First-principles data

r²SCAN+rVV10 run on CaF2(110) (Fm-3m) deposited on YScO3(100) (Pnma) finished: work of separation W_sep = 1.25 J/m², minimum interfacial distance = 2.24 Å, dipole-induced potential shift at the interface = -1.47 eV
r²SCAN+rVV10 run on NaCl(100) (Fm-3m) deposited on IrP3(110) (Im-3), fit 3 finished: work of separation W_sep = 0.461 J/m², minimum interfacial distance = 2.44 Å, dipole-induced potential shift at the interface = -1.30 eV
r²SCAN+rVV10 run on ZnGa2O4(111) (Fd-3m) deposited on Ba3MgNb2O9(0001) (P-3m1) finished: work of separation W_sep = 3.23 J/m², minimum interfacial distance = 1.93 Å, dipole-induced potential shift at the interface = 1.90 eV
r²SCAN+rVV10 run on P-3m1 TiSe2(0001) on P63/mmc Pm(0001), fit 2 finished: work of separation W_sep = 2.83 J/m², minimum interfacial distance = 2.99 Å, contact potential difference = 2.27 eV
r²SCAN+rVV10 run on I4/mcm CuAl2(110) on P42/mnm TiO2(100) (remark: this method failed a lab check: work of separation) finished: work of separation W_sep = 1.36 J/m²
r²SCAN+rVV10 run on Fm-3m HfN(100) on R-3m SnSb2Te4(0001) (remark: this method failed a lab check: work of separation) finished: work of separation W_sep = 1.08 J/m²
r²SCAN+rVV10 run on TaVO5(100) (Pnma) deposited on MoSe2(0001) (P63/mmc) finished: work of separation W_sep = 0.163 J/m², minimum interfacial distance = 3.07 Å, dipole-induced potential shift at the interface = 0.792 eV
r²SCAN+rVV10 run on Ba2ZnSb2(011) (Ibam) deposited on Ca2SnO4(010) (Pbam) finished: work of separation W_sep = 1.21 J/m², minimum interfacial distance = 1.95 Å, dipole-induced potential shift at the interface = -1.02 eV
r²SCAN+rVV10 run on ZrO2(110) (Pca21) deposited on SrSb2O6(10-11) (P-31m), fit 3 finished: work of separation W_sep = 1.90 J/m², minimum interfacial distance = 1.97 Å, dipole-induced potential shift at the interface = -0.708 eV
r²SCAN+rVV10 run on P42/mnm RuO2(100) on Pmmn Cu3Al(100) finished: work of separation W_sep = 2.54 J/m², minimum interfacial distance = 1.77 Å, contact potential difference = 0.896 eV
r²SCAN+rVV10 run on Pt(100) (Fm-3m) deposited on ZnSnSb2(100) (I-42d) (remark: this method failed a lab check: work of separation) finished: work of separation W_sep = 3.17 J/m²
r²SCAN+rVV10 run on PtIn2(111) (Fm-3m) deposited on ZrRu(111) (Pm-3m) finished: work of separation W_sep = 4.25 J/m², minimum interfacial distance = 2.73 Å, contact potential difference = 0.0669 eV
r²SCAN+rVV10 run on Fm-3m BaF2(111) on Immm Li2PdO2(001) finished: work of separation W_sep = 0.959 J/m², minimum interfacial distance = 1.84 Å, dipole-induced potential shift at the interface = -0.211 eV
r²SCAN+rVV10 run on Fm-3m MgS(100) on P-3m1 CaMg2As2(0001) finished: work of separation W_sep = 0.755 J/m², minimum interfacial distance = 2.54 Å, dipole-induced potential shift at the interface = 0.144 eV
r²SCAN+rVV10 run on TiTe2(0001) (P-3m1) deposited on W(110) (Im-3m), fit 3 finished: work of separation W_sep = 1.71 J/m², minimum interfacial distance = 2.71 Å, contact potential difference = -0.0142 eV
r²SCAN+rVV10 run on Pbca PdS2(001) on R-3m NaScO2(0001) finished: work of separation W_sep = 0.363 J/m², minimum interfacial distance = 2.80 Å, dipole-induced potential shift at the interface = 2.26 eV
r²SCAN+rVV10 run on R-3m BaGeF6(11-20) on F-43m AlAs(110) finished: work of separation W_sep = 0.214 J/m², minimum interfacial distance = 1.91 Å, dipole-induced potential shift at the interface = -0.870 eV
r²SCAN+rVV10 run on P42/mnm ZnF2(100) on Pnma CaSnO3(001) finished: work of separation W_sep = 2.16 J/m², minimum interfacial distance = 1.88 Å, dipole-induced potential shift at the interface = 1.45 eV
r²SCAN+rVV10 run on Fm-3m Rb2TeCl6(111) on P21/m V2O5(001) finished: work of separation W_sep = 0.223 J/m², minimum interfacial distance = 2.99 Å, dipole-induced potential shift at the interface = -1.20 eV
r²SCAN+rVV10 run on Rh(001) coating on Pb-terminated PbTiO3(100) (tetragonal perovskite type) (remark: this method failed a lab check: a work of adhesion's change between two substrates) finished: work of separation W_sep = 1.36 J/m², min(W_sep, 2γ_metal) = 1.36 J/m², contact angle θ = 124 °
r²SCAN+rVV10 run on Pm-3m TiIr3(110) on Ia-3 Y2O3(110) (remark: this method failed a lab check: work of separation) finished: work of separation W_sep = 2.28 J/m²
r²SCAN+rVV10 run on TiO2(100) (P42/mnm) deposited on SrNiF6(11-20) (R-3m) finished: work of separation W_sep = 0.272 J/m², minimum interfacial distance = 2.06 Å, dipole-induced potential shift at the interface = 0.163 eV
r²SCAN+rVV10 run on CsF(100) (Fm-3m) deposited on Cs2O(10-14) (R-3m), fit 2 finished: work of separation W_sep = 0.388 J/m², minimum interfacial distance = 2.99 Å, dipole-induced potential shift at the interface = 0.159 eV
r²SCAN+rVV10 run on YPS4 (2L) (remark: this method failed a lab check: work of separation) finished: ideal work of separation = 0.219 J/m²